| compound | symmetry | case | method | remark | result |
|---|---|---|---|---|---|
| a-SiO2 with OH coverage of 4.1 nm⁻² | - | surface O atom (bonded to H and Si, and to Al of the adsorbate; donating an H bond to O; 1.5 Å below the adsorbate-free surface's top heavy atom) beside intact adsorbed Al(NMe2)3, coverage = 0.69/nm2 | PBEsol ΔSCF on r2SCAN+rVV10 geometries | its lab check passed, but had no case like this; one small patch, and a learned potential made the glass; the surface is metastable, as it has a lower form; at best metastable, as a reacted form is lower | O 1s binding energy (referenced to the vacuum level of the adsorbate-free surface, calibrated to one measured line) 539.06 eV; O 1s core-level shift with respect to the substrate line 0.90 eV |
| reaction Rh(acac)3* → Rh(CH3C(O)CHC(CH2)O)(acac)2* + H* on Rh(111) precovered with 15.9 Si per nm² | - | 1.57 nm² cell, acac: acetylacetonate | rev-vdW-DF2 | this method missed its lab check on clean surfaces' barriers | barrier height from the adsorbed reactant to the transition state 1.63 eV; reverse E_a relative to isolated adsorbed products 3.12 eV; saddle-point energy with respect to the gaseous reactant 0.97 eV |
| the Σ13 (001) twist grain boundary in fcc Al | - | - | r2SCAN | this method missed its lab check | grain-boundary energy γ_GB 0.477 J m⁻²; areal excess volume 0.27 angstrom |
| RhI on Al/Rh-terminated RhAl(110) | - | - | rev-vdW-DF2 | this method missed its lab check | reaction energy of formation from solid rhodium, gaseous HI and gaseous H2 -1.08 eV |
| monoclinic zirconium dioxide | - | Mo_i center | r2SCAN with HSE06 band edges | a lower state may be missing; less sure for a partly filled d or f shell; the host's gap may be too narrow | transition level ε(2+/+) measured from the VBM 3.38 eV; transition level ε(2+/+) measured down from the CBM 1.83 eV; transition level ε(+/0) measured from the VBM 4.10 eV; transition level ε(+/0) measured down from the CBM 1.10 eV |
| gas-phase dissociative ionization e⁻ + SnMe3(dmp) → SnMe2(dmp)⁺ + CH3 + 2 e⁻ | - | dmp: 3-dimethylaminopropyl | ωB97M-V//ωB97X-D3(BJ) | not checked against measurements | thermochemical threshold E_th(0 K) 7.37 eV |
| gas-phase dissociative ionization e⁻ + GeCl2(NHMe2) → GeCl(NHMe2) + Cl⁺ + 2 e⁻ | - | - | B2GP-PLYP-D3(BJ)//ωB97X-D3(BJ) | not checked against measurements | thermochemical threshold E_th(0 K) 17.04 eV |
| Ti | P63/mmc | interstitial H at the prismatic ⟨a⟩ edge dislocation, Burgers vector 1/3⟨11-20⟩, line along [0001], glide plane (1-100), one defect per 9.2 Å of line | PBEsol | - | bulk value of the shortest H bond length 2.07 angstrom; Löwdin partial charge of H in bulk material -0.23 e |
| 1T-ZrS2 (monolayer, free-standing), defect: Bi adatom | - | - | rev-vdW-DF2 | not checked against measurements | ΔE_f (q = 0, solid Bi reference) 1.72 eV |
| NH2 on Mo(321) | - | lateral cell area: 1.11 nm² | RPBE//rev-vdW-DF2 | - | integral formation energy per adsorbate at 12.6 nm⁻², NH3(g)/H2(g) references -0.30 eV; integral formation energy per adsorbate at 16.2 nm⁻², NH3(g)/H2(g) references 0.09 eV |
| reaction tmm* + O* → CH2C(CH)CH2* + OH* on Ru(10-15) | - | tmm: trimethylenemethane | rev-vdW-DF2 | not checked against measurements | energy change of the surface reaction, each species adsorbed on its own 0.08 eV |
| gaseous Mn(MeCp)(CO)3 | - | name: tricarbonyl(methylcyclopentadienyl)manganese | r2SCAN-D4//ωB97X-D3(BJ) | the double hybrid and the other functionals disagree | adiabatic ionization potential 7.77 eV |
| wurtzite AlN containing 16.7 at.% gadolinium relative to total cations | - | (0001)-oriented film at +2% biaxial strain, single Al40Gd8N48 special quasirandom structure, monodomain | r2SCAN | the same calculation in r2SCAN+rVV10 missed its lab check | effective piezoelectric coefficient d33,f of a clamped film along the film normal 7.10 pm/V |
| bare NiSi(010), in the setting Pnma, whose b is the shortest axis | - | O atom (bonded to H and C, and to Ni of the surface) of intact adsorbed CF3COOH, coverage 0.89 per nm² | r2SCAN on r2SCAN+rVV10 geometries | the thin slab distorts; the surface is metastable, as it has a lower form; at best metastable, as a reacted form is lower | net Bader charge of the oxygen atom in the ground state -1.19 e; QTAIM charge of O in the presence of the core hole, including the hole's charge -0.77 e; Bader electrons gained by the adsorbate upon core-hole creation (overestimates the charge transfer) 0.43 |
| amorphous Si3N4 with 4.3 NH2 and 4.3 NH per 100 Å² of surface | - | reaction Ru(tmm)(CO)3 → Ru(tmm)(CO)2* + CO (Ru(tmm)(CO)3 = tricarbonyl(trimethylenemethane)ruthenium) at a full inhibitor layer of butylamine (bound by BuNH2 → C4H11N*; 1.7 per nm²), less one molecule per cell,, slab cell with a surface area of 1.16 nm² | rev-vdW-DF2//r2SCAN+rVV10 | not checked against measurements; a lower path may exist; an unconfirmed saddle; its edge-sharing tetrahedra may be unusually reactive; one patch of a glass that a learned potential made; other bonds change too; the slab has a lower form; the top may be a constrained point on the way into the layer | TS energy relative to separated reactants 0.95 eV; energy barrier with respect to the adsorbed state 1.58 eV; ΔE_TS, inhibited minus uninhibited surface, each at its best site -0.03 eV |
| amorphous indium-zinc oxide (1:1 In:Zn) | - | Zn atom (bonded to 4 O; 2.80 Å from the defect) at interstitial H (charge -1; as H on metal; nearest metals In at 1.8 Å, Zn at 1.9 Å, In at 2.5 Å, In at 2.8 Å and Zn at 2.8 Å) | r2SCAN | such values missed their lab check; a learned potential made the glass; usually not the lowest form at this charge | ⁶⁷Zn NMR quadrupolar coupling parameter C_Q 11.2 MHz; η_Q 0.58 |
| first intermediate in the aqueous cleavage of the Si-Cl bond of SiCl2(OH)-Cl by water | - | 3 further explicit waters, in pure water, associative path; at this point: adduct | B3LYP-D4/C-PCM | - | Si–Cl distance to the leaving group 2.112 angstrom |
| gas-phase reaction Sn(OMe)4 + HF → SnF(OMe)3 + MeOH | - | - | ωB97M(2)//PBE0-D3(BJ) | not checked against measurements | reaction enthalpy at 298 K -31.3 kJ/mol |
| amorphous HfO2 with 6.7×10¹⁴ OH/cm² | - | reaction O-H* + AlMe2(OiPr) → O-AlMe2* + iPrOH (AlMe2(OiPr) = isopropoxodimethylaluminium), supercell area 1.19 nm², p_gas = 10 Pa | transition-state theory on r2SCAN+rVV10 | not checked against measurements; one patch of a glass that a learned potential made | E_a for desorption of the gaseous product (Arrhenius, 250 °C) 0.57 eV; log10 of the prefactor of desorption of the gaseous product in s⁻¹ at 250 °C 18.0; log10(k_des/s⁻¹) of the gaseous product at 250 °C 12.6 |
| gas-phase reaction PH2(NHMe) → PH + MeNH2 | - | - | transition-state theory on ωB97M(2)//PBE0-D3(BJ) | not checked against measurements; the products need a change of spin | base-10 logarithm of the high-pressure limiting rate constant (in s⁻¹) at 200 °C -12.8; base-10 logarithm of the high-pressure limiting rate constant (in s⁻¹) at 300 °C -8.3; base-10 logarithm of the high-pressure limiting rate constant (in s⁻¹) at 400 °C -5.1 |
| silicon (Si) | - | Sb_Si-C_i associate, charge +1, atom: C with 3 Si at 1.73 to 1.81 Å, part of the defect | r2SCAN ΔSCF | such values missed their lab check; one k-point can split like atoms by about 0.3 eV | C 1s XPS chemical shift vs. C on the Si site (q = 0) -2.15 eV; initial-state term of ΔE_B(C 1s) (reference: C on the Si site, defect charge 0) -2.21 eV; final-state contribution to the C 1s core-level shift relative to C on the Si site in charge state 0 0.06 eV |
| 4H-silicon carbide | - | O_i center, 4H polytype, charge -1, spin 1/2, about Cs symmetry, nucleus: C with 4 Si at 1.88 to 1.90 Å, 3.6 Å from the atom with the most spin | r2SCAN on HSE06 geometries | this charge is never the stable one; probably depends on the cell's size; in a test radical the isotropic part was over 25% off the all-electron value | ¹³C Fermi contact term a 30.7 MHz; b(¹³C) (where A∥ = a + 2b) 0.31 MHz |
| reaction SiF* → F* + Si* on Si-terminated C49-TiSi2(021) (axes a < c < b) | - | - | harmonic transition-state theory on optB88-vdW//rev-vdW-DF2 | the same calculation in rev-vdW-DF2 missed its lab check on barriers; the surface itself rearranges | log₁₀ of the forward rate constant k_f (s⁻¹) at 200 °C 2.6; log₁₀ of the forward rate constant k_f (s⁻¹) at 300 °C 4.4; log₁₀ of the forward rate constant k_f (s⁻¹) at 400 °C 5.6; 300 °C reverse rate constant per site at unit coverages, log10(k/s⁻¹) 5.4 |
| a-In–Ga–Zn–O with cation ratio In:Ga:Zn = 3:1:2 | - | O atom (bonded to 1 In, 1 Ga and 2 Zn; 2.37 Å from the defect) at an O vacancy (charge 0; the missing O was bonded to 3 In and 1 Zn; nearest metals Zn at 1.6 Å, In at 1.9 Å, In at 2.5 Å, In at 2.9 Å and In at 3.1 Å) | HSE06 on r2SCAN geometries | such values missed their lab check; a learned potential made the glass; it may ionize in a larger cell | ¹⁷O quadrupole coupling constant (C_Q) 2.67 MHz |